| formula | symmetry | theory | remark | ΔH_mix relative to CsLaTe2 (R3m) and CsLaS2 (R3m) [meV atom⁻¹] |
|---|---|---|---|---|
| Cs3La3Te2S4 | P1 | DFT-LDA | doubtful: it includes the strain energy of another functional's geometry | 30.09 |